Calculated properties

Ta3Nb4N7 in I4/mmm, I4/mmm order with 19% unlike pairs
functional: PET-OMat-S (machine-learned potential)
energy measured from that of the I4/mmm ordering with an unlike-pair fraction of 57%: 18.78 meV atom⁻¹